Computed values

1. Na3Li2SbO5 in No. 8: MACE-MPA-0 (machine-learned potential) V/N 12.6 Å³ per atom
2. MgLa2Ni3Sb4 in No. 115, Sb_i^0, 30-atom cell, from the pure elements: MACE-MPA-0 (machine-learned potential) defect formation enthalpy ΔHf 2.09 eV